Computed values

When Ga3BP4 [P-43m] is calculated with DFT (LDA), the electron effective mass m* is 0.29 mₑ. We ran revTPSS on a sheet of W2MoTe4Se2 (remark: doubtful) and found that its electron effective mass m* is 0.53 mₑ. When Ga3In3S2Se4 [Cm] is calculated with PBE+D3, the electron effective mass m* is 0.11 mₑ. We ran WC on ordered Zn0.5Cd0.5Se0.5S0.25Te0.25 [Pmm2] and found that its electron effective mass m* is 0.08 mₑ. When Bi2MnSe2Te2 [R-3m] is calculated with LDA (VWN) (remark: doubtful: the gap is so narrow that the bands may be inverted), the electron effective mass m* is 0.86 mₑ. We ran DFT-PBEsol on ordered AlSb0.5As0.25P0.25 [P-42m] and found that its electron effective mass m* is 0.16 mₑ. When Na2Zn2CSe [P4mm] is calculated with PW91, the electron effective mass m* is 0.12 mₑ. When ZnPtO2 [P4/nmm] is calculated with LAK (remark: doubtful), the electron effective mass m* is 0.26 mₑ.